Computed values

Task: estimate the rVV10 result for Na3Ca3AsSb2 [P-62m].
Answer: energy of formation -0.82 eV per atom